First-principles data

| Formula | System | Functional | Remark | Result |
|---|---|---|---|---|
| fluorite-type nickel disilicide | substitutional vanadium on the Ni site | PBEsol | not checked against measurements | isotropic elastic dipole (positive for lattice expansion) 2.4 eV |
| columbium | point defect V_Nb, in the lowest form on its migration path | r2SCAN | the same calculation in PBEsol missed its lab check | isotropic elastic dipole (positive for lattice expansion) -8.4 eV |
| B2 nickel monoaluminide | point defect Pd_Al | RPBE | not checked against measurements | isotropic elastic dipole (positive for lattice expansion) 2.5 eV |
| cubic boron nitride | point defect V_B, in its lowest form at each charge | DD-r2SCAN | not checked against measurements | principal value of the isotropic elastic dipole tensor, P, for q = 0 (positive = expansive) 3.3 eV |
| elemental silicon | point defect Bi_Si, in its lowest form at each charge | DD-r2SCAN | - | triply degenerate eigenvalue of the elastic dipole tensor (q = +1, EF = Ev, > 0 for dilatation of the crystal) 9.6 eV |
| CsCl-type ruthenium monoaluminide | point defect Cu_Al | r2SCAN | not checked against measurements | isotropic elastic dipole (positive for lattice expansion) -1.9 eV |
| rocksalt titanium(IV) carbide | point defect Cu_Ti | RPBE | not checked against measurements | isotropic elastic dipole (positive for lattice expansion) -0.6 eV |
| copper | point defect Ni_Cu | r2SCAN | the same calculation in PBEsol missed its lab check | isotropic elastic dipole (positive for lattice expansion) -1.3 eV |